ωB97M-V//ωB97X-D3(BJ) predicts that the gas-phase dissociation Si(nBu)Cl2⁺ → Si(nBu)Cl⁺ + Cl (remark: not checked against measurements) has a dissociation energy at 0 K of 4.61 eV.
ωB97M-V//ωB97X-D3(BJ) gives the gas-phase dissociation ZrF(NMe2)⁺ → ZrF + NMe2⁺ (remark: not checked against measurements; a ground state's spin is unsure; the ion is taken intact, though it has a lower isomer) a dissociation energy at 0 K of 6.49 eV.
ωB97M-V//ωB97X-D3(BJ) gives the gas-phase dissociation Ru(O2CH)3⁻ → Ru(O2CH)2 + O2CH⁻ (remark: not checked against measurements) a dissociation energy at 0 K of 2.24 eV.
ωB97M-V//ωB97X-D3(BJ) predicts that the gas-phase release of a singly charged fluorine cation from BF2(OH2)⁺ to form BF(OH2) (remark: not checked against measurements; a ligand is only loosely held, with no true bond) has a dissociation energy at 0 K of 16.72 eV.
ωB97M-V//ωB97X-D3(BJ) predicts that the gas-phase dissociation CH2SiMe3⁻ → CH3Si(CH)(CH3)2 + H⁻ (parent molecule: trimethylsilylmethyl radical) (remark: not checked against measurements) has a dissociation energy at 0 K of 4.46 eV.
ωB97M-V//ωB97X-D3(BJ) predicts that the dissociation of gaseous IrCl2(OH)⁻ into IrCl2⁻ and OH (remark: not checked against measurements) has a dissociation energy at 0 K of 2.49 eV.
ωB97M-V//ωB97X-D3(BJ) predicts that the gas-phase dissociation Al(NEt2)⁺ → Al + NEt2⁺ (rearranged) (remark: not checked against measurements) has a dissociation energy at 0 K of 1.16 eV.
ωB97M-V//ωB97X-D3(BJ) predicts that the gas-phase dissociation SnO(OH)⁻ → Sn(OH)⁻ + O (remark: not checked against measurements) has a dissociation energy at 0 K of 5.46 eV.
ωB97M-V//ωB97X-D3(BJ) gives the gas-phase dissociation CoF(CO)3⁺ → Co(CO)3 + F⁺ (remark: not checked against measurements; a ground state's spin is unsure) a dissociation energy at 0 K of 13.78 eV.
ωB97M-V//ωB97X-D3(BJ) gives the gas-phase dissociation BMe2(SMe)⁺ → BMe2 + SMe⁺ (remark: not checked against measurements) a dissociation energy at 0 K of 4.84 eV.
ωB97M-V//ωB97X-D3(BJ) gives the gas-phase dissociation GaMe(iPr)⁻ → Ga(iPr) + CH3⁻ (remark: not checked against measurements) a dissociation energy at 0 K of 2.44 eV.
ωB97M-V//ωB97X-D3(BJ) gives Cl loss from CHClBr⁺ to give CHBr⁺ in the gas phase (remark: not checked against measurements) a dissociation energy at 0 K of 4.52 eV.